When orthorhombic niobium monoboride (001) on top of monoclinic yttrium orthosilicate (20$\bar{1}$) is calculated with r2SCAN+rVV10 (remark: this method failed a lab check: work of separation), the W$_{sep}$ is 1.45 J m⁻².
When fcc gold(100) on top of monoclinic lead sesquioxide (10$\bar{1}$) is calculated with r2SCAN+rVV10, the minimum distance across the interface d$_{min}$ is 2.20 Å and the interfacial dipole energy is -0.0506 eV.
We ran r2SCAN+rVV10 with HSE06 band edges on tetragonal potassium azide (112)/cubic silicon(100), lattice match 2 and found that its valence-band edge of KN$_3$ above that of Si is -3.13 eV and its conduction-band edge of KN$_3$ above that of Si is 1.28 eV.
We ran evGW0 on AsP$_3$Sn$_2$Zn$_2$ (space group C2) and found that its calculated energy gap is 1.47 eV.
When a β-Ga$_2$O$_3$/β-Al$_{0.75}$In$_{0.25}$GaO$_3$ heterostructure on β-Ga$_2$O$_3$(010) is calculated with a dielectric-dependent hybrid with spin–orbit coupling (remark: this method failed a lab check: barrier for holes), the valence-band edge of β-Ga$_2$O$_3$ above that of β-Al$_{0.75}$In$_{0.25}$GaO$_3$ is -0.0178 eV.
We ran r2SCAN+rVV10 with HSE06 band edges on P6/mmm TiB2(10-12) on Pmn21 Cu2MgSiS4(010) (remark: this method failed a lab check: a barrier's change between two metals on one substrate) and found that its n-type SBH is 1.21 eV and its p-type SBH is 1.89 eV.
When Zn(C$_3$H$_2$O$_2$N$_3$)(HCO$_2$) (space group Pca2$_1$) is calculated with r²SCAN, the heat of formation is -0.41 eV per atom.
When potassium tantalate (110) (cubic perovskite structure) covered by nickel(111) is calculated with r2SCAN+rVV10, the metal–substrate distance is 1.44 Å.
We ran r2SCAN+rVV10 on hexagonal hafnium(0001) on top of tetragonal Si$_3$Ge(112) [diamond structure (110)] (remark: this method failed a lab check: work of separation) and found that its W$_{sep}$ is 3.63 J m⁻².
We ran r2SCAN+rVV10 on cubic tantalum nitride (100) on top of tetragonal niobium tetratelluride (100) and found that its W$_{sep}$ is 1.16 J m⁻², its minimum distance across the interface d$_{min}$ is 2.85 Å and its work function of TaN minus that of NbTe$_4$ is -2.00 eV.
When P63/mmc Mg(10-11) on Ia-3 Pr2O3(110) is calculated with r2SCAN+rVV10, the minimum distance across the interface d$_{min}$ is 1.97 Å and the interfacial dipole energy is 2.27 eV.
When trigonal GST(0001) on top of hexagonal tungsten diselenide (0001) is calculated with r2SCAN+rVV10, the W$_{sep}$ is 0.271 J m⁻², the minimum distance across the interface d$_{min}$ is 3.61 Å and the interfacial dipole energy is 0.0172 eV.
When zinc-blende zinc telluride (110)/hexagonal ScAl$_3$C$_3$(0001) is calculated with r2SCAN+rVV10 with HSE06 band edges, the valence-band edge of ZnTe above that of ScAl$_3$C$_3$ is 0.0320 eV and the conduction-band edge of ZnTe above that of ScAl$_3$C$_3$ is 1.34 eV.
When trigonal silver subfluoride (01$\bar{1}$1) on a hexagonal zinc sulfide (10$\bar{1}$0) substrate is calculated with r2SCAN+rVV10 with HSE06 band edges (remark: this method failed a lab check: a barrier's change between two metals on one substrate), the n-type SBH is 2.00 eV and the p-type SBH is 1.44 eV.
We ran r2SCAN+rVV10 with HSE06 band edges on cubic titanium nitride (100) on a scheelite-type zirconium germanate (001) substrate (remark: this method failed a lab check: a barrier's change between two metals on one substrate) and found that its n-type SBH is 0.838 eV and its p-type SBH is 4.98 eV.
When 1L-In2Se3-oct/1L-BiITe is calculated with HSE06 with r2SCAN's spin-orbit shift, the calculated bandgap of BiITe is 1.17 eV and the calculated bandgap of In$_2$Se$_3$-oct is 1.50 eV.